DFT results

Cu7S4 [Pnma] | r2SCAN meta-GGA | modulus of rigidity: 18 GPa | elastic modulus: 52 GPa
Y2PtGe [P21/m] | r2SCAN meta-GGA | modulus of rigidity: 48 GPa | elastic modulus: 122 GPa
Li2CaO2 [P-3m1] | r2SCAN meta-GGA | modulus of rigidity: 75 GPa | elastic modulus: 180 GPa
Fe2Zn [P-3m1] | r2SCAN meta-GGA | modulus of rigidity: 63 GPa | elastic modulus: 165 GPa